formula, space group, method, lattice parameter a [Å], b-axis lattice constant [Å], unit-cell edge length c [Å], angle between the a and c axes of the conventional cell [°]
MnSbO2F2, C2/c, PBE+U, 11.71, 5.154, 5.700, 104.0